When the gas-phase reaction Al(C2H5)Br2 → AlBr2 + C2H5 is calculated with rev-vdW-DF2//PBE0-D3(BJ) (remark: not checked against measurements), the reaction enthalpy at 298 K is 296.1 kJ/mol.

When cubic intermetallic NiAl [Pm-3m] (constant hydrostatic P = 8 GPa, tension ∥ [111], other σ<sub>ij</sub> relaxed, σ and ε referenced to the state under P alone) is calculated with r2SCAN (remark: past the first instability in r2SCAN), the lowest phonon frequency (over a small supercell's wavevectors without the translations, negative if imaginary, at 15% tensile strain) is -0.66 THz, the lowest phonon frequency (over a small supercell's wavevectors without the translations, negative if imaginary, at 17.5% tensile strain) is -1.52 THz and the lowest phonon frequency (over a small supercell's wavevectors without the translations, negative if imaginary, at 20% tensile strain) is -1.78 THz.

When HfCl4 adsorbed on a full inhibitor layer of acetylacetone (enol) (bound by Hacac → C5H7O2* + ½ H2; 3.4 per nm²) on TiN(100) (clean surface) (1.78 nm² supercell, gas pressure 10 Pa) is calculated with transition-state theory on r2SCAN+rVV10 (remark: not checked against measurements; with estimated vibrations), the log10 of the equilibrium fractional coverage by the intact molecule, ignoring reactions (250 °C) is -9.7.

We ran r2SCAN+rVV10 on the reaction SiH3CH3(g) → SiH3* + CH3* (dissociative adsorption) at the two atoms of one dimer (bare Ge and bare Ge) on otherwise H-covered Si(001) with a (2×1) reconstruction (2.36 nm² supercell) and found that its length of the new Si-Ge bond in the product is 2.37 Å and its length of the new C-Ge bond in the product is 1.97 Å.